Calculated properties

compound & system & functional & remark & result \\
\hline
the reaction CHNH2* → CNH2* + H* on Rh(111) & - & rev-vdW-DF2 & not checked against measurements & surface reaction energy ΔE, each adsorbate in its own cell -0.47 eV \\
reaction acac* → CH3C(O)CHC(CH2)O* + H* on Si-terminated IrSi(011) (axes b < a < c) & acac: acetylacetonate & RPBE//rev-vdW-DF2 & not checked against measurements & surface reaction energy ΔE, each adsorbate in its own cell -0.15 eV \\
a-HfO2 with a surface OH coverage of 6.7 per nm² & reaction O-H* + Hf(NMe2)4 → O-Hf(NMe2)3* + HNMe2 (Hf(NMe2)4 = tetrakis(dimethylamido)hafnium) at a full inhibitor layer of methoxytrimethylsilane (bound by SiMe3(OMe) + H* → SiC3H9* + CH4O; 2.5 per nm²), 1.19 nm² cell & r2SCAN+rVV10 & not checked against measurements; a surface atom is drawn up, over an unknown barrier; one patch of a glass that a learned potential made & E(adsorbed products) − E(separated reactants) -0.47 eV; ΔE_rxn (separated reactants → separated products) -0.03 eV \\
step from cyclo[C(C(C)(CH3))CHCC(C)CHCH]* and O* (initial state) to cyclo[C(C(C)(CH2))CHCC(C)CHCH]* and OH* (final state) on the Ru(10-11) facet & - & optB88-vdW//rev-vdW-DF2 & not checked against measurements & surface reaction energy ΔE, each adsorbate in its own cell 0.71 eV \\
a-Ta2O5 with a surface OH coverage of 4.7 per nm² & reaction [C2H3O2]* + Ru(tmm)(CO)3 → [C2H3O2]Ru(tmm)(CO)2* + CO (Ru(tmm)(CO)3 = tricarbonyl(trimethylenemethane)ruthenium) at a full inhibitor layer of acetic acid (bound by AcOH + OH* → C2H3O2* + H2O; 3.9 per nm²), 1.27 nm² cell & ωB97M-V//r2SCAN+rVV10 & not checked against measurements; one patch of a glass that a learned potential made; the slab has a lower form & E(adsorbed products) − E(separated reactants) 0.16 eV; ΔE_rxn (separated reactants → separated products) 0.51 eV \\
F-covered W(110) (3.5 F atoms per nm² on the terrace) & etch step *WF4 + *F → WF5(g) (the W is an adatom, and takes F from the terrace), 1.13 nm² cell & rev-vdW-DF2//r2SCAN+rVV10 & not checked against measurements; the open-shell product is less sure; the reference surface isn't in its lowest form; the surface rearranged as it relaxed & reaction energy with the separated products as the final state 4.53 eV; ΔE_des of the gaseous product 3.86 eV; ΔE_des of the volatile product from its most stable adsorbed configuration located 3.90 eV \\
the reaction CH4* → CH3* + H* on Ir(111) precovered with 5.8 CH3C per nm² & 1.03 nm² cell & rev-vdW-DF2 & not checked against measurements & surface reaction energy ΔE, each adsorbate in its own cell 0.16 eV \\
Si(100)-(2×1):NH2,H (one pair per dimer, NH2 confined to one side of the dimer row) & reaction BuSH → SBu* + H* (by S-H scission, opening one of the surface's Si-Si bonds; BuSH = butanethiol), 1.18 nm² cell & rev-vdW-DF2//r2SCAN+rVV10 & not checked against measurements & E(adsorbed products) − E(separated reactants) -0.78 eV \\
Mo(110)-(2×1)-O (0.5 ML, threefold hollow sites) & reaction aniline → C6H6N* + H* (by C-H scission, on the surface's metal atoms), 1.12 nm² cell & RPBE//r2SCAN+rVV10 & not checked against measurements & reaction energy from the separated reactants to the adsorbed products, with the surface annealed 0.56 eV \\
methylated amorphous SiO2 (a model of SiOCH), with 2.8 Si-CH3 and 1.4 OH per nm² & reaction Si(nBu)(OH)3 → C4H11O3Si* + H* (by O-H scission, opening one of the surface's Si-O bonds; Si(nBu)(OH)3 = butyltrihydroxysilane), 1.45 nm² cell & HSE06-D3(BJ)//r2SCAN+rVV10 & not checked against measurements; one patch of a glass that a learned potential made; the slab may have a lower form & E(adsorbed products) − E(separated reactants) -1.59 eV \\
dissociation of adsorbed CHCHCHC into adsorbed CHCHCH and adsorbed C on the Si-terminated (112) surface of tetragonal WSi2 & - & optB88-vdW//rev-vdW-DF2 & not checked against measurements; the surface itself rearranges & surface reaction energy ΔE, each adsorbate in its own cell 0.87 eV \\
the reaction RuO3(OH)* → RuO4* + H* on Al-terminated RuAl(100) & - & rev-vdW-DF2 & this method puts whole depositions too far uphill; the surface itself rearranges & surface reaction energy ΔE, each adsorbate in its own cell 0.25 eV \\
surface reaction CH2CNHC_ads → CH2CNC_ads + H_ads on single-crystal Co(0001) & - & RPBE//rev-vdW-DF2 & not checked against measurements & surface reaction energy ΔE, each adsorbate in its own cell 0.04 eV \\
hydroxylated m-ZrO2(-111), OH_br density = 4.5 nm⁻² (br = bridging) & reaction O-H* + ZrCp(NMe2)3 → O-Zr(NMe2)3* + CpH (first ligand exchange), 1.33 nm² cell & r2SCAN+rVV10 & not checked against measurements & ΔE_rxn from the separated reactants to the separated products -2.26 eV; reaction energy from separated reactants to adsorbed products, before desorption -2.95 eV; energy of desorption of the gaseous product 0.69 eV \\
β-Si3N4(0001) with 6.0 NH2 and 6.0 NH per nm² & reaction N-H* + MoF6 → N-MoF5* + HF (first ligand exchange), 1.50 nm² cell & HSE06-D3(BJ)//r2SCAN+rVV10 & not checked against measurements; other bonds change too & ΔE_rxn from the separated reactants to the separated products -1.37 eV; reaction energy from separated reactants to adsorbed products, before desorption -1.21 eV; energy of desorption of the gaseous product -0.16 eV \\
the reaction SiCl3CH3* → CH3* + SiCl3* on Si-terminated hexagonal MoSi2(10-11) & - & rev-vdW-DF2 & not checked against measurements & surface reaction energy ΔE, each adsorbate in its own cell -0.24 eV \\
Cl atom transfer from adsorbed AlCl2I to the Al-terminated Al3Ta(110) surface, leaving AlClI* & - & optB88-vdW//rev-vdW-DF2 & this method puts whole depositions too far uphill & surface reaction energy ΔE, each adsorbate in its own cell 0.46 eV \\
amorphous carbon-doped silicon oxide (SiCOH) with a methyl/Si molar ratio of unity (represented by Si22C22O33H66) & reaction Si-CH3 + HCl → Si-Cl + CH4 of one molecule with one Si-CH3 bond, at one 1.84 Å bond picked as typical, with the attacked Si bonded to 3 O and 1 C, and the leaving C to 3 H and 1 Si at angles of 110°, 111° and 112° to the bond & rev-vdW-DF2 on r2SCAN+rVV10 geometries & the same calculation in r2SCAN+rVV10 missed its lab check on reaction energies; the glass is a bond-switching model & reaction energy (relative to the gas-phase molecule and pristine glass, by-product in the gas phase, negative if exothermic) -1.06 eV \\
(111) surface of diamond covered with hydrogen except at the reaction site & reaction C2H4(g) → C2H4* (addition to dangling bonds; one C atom bonds to each site) at two neighbouring top atoms (bare C and bare C), 0.88 nm² cell & RPBE//r2SCAN+rVV10 & not checked against measurements; a structure isn't fully relaxed; its electronic state is in doubt & energy change on going from the separated reactants to the product -2.98 eV \\
I loss from TiI2* to give TiI* and I* on the Si-terminated (210) facet of TiSi (axis convention b < c < a) & - & RPBE//rev-vdW-DF2 & this method puts whole depositions too far uphill & surface reaction energy ΔE, each adsorbate in its own cell 0.99 eV \\
reaction TiCpCl3* → TiCpCl2* + Cl* on Al-terminated γ-TiAl(110) & - & optB88-vdW//rev-vdW-DF2 & this method puts whole depositions too far uphill & surface reaction energy ΔE, each adsorbate in its own cell -0.74 eV \\
H loss from CH3* to give CH2* and H* on the Si-terminated (210) facet of HfSi (axis convention b < c < a) & - & rev-vdW-DF2 & not checked against measurements & surface reaction energy ΔE, each adsorbate in its own cell -0.16 eV \\
I atom transfer from adsorbed SiH3I to the Si-terminated NbSi2(10-12) surface, leaving SiH3* & - & RPBE//rev-vdW-DF2 & not checked against measurements & surface reaction energy ΔE, each adsorbate in its own cell -1.21 eV \\
elementary step AlBr2I* → AlBr2* + I* at the Al/Sc-terminated (111) surface of Al3Sc & - & RPBE//rev-vdW-DF2 & this method puts whole depositions too far uphill & surface reaction energy ΔE, each adsorbate in its own cell -0.19 eV \\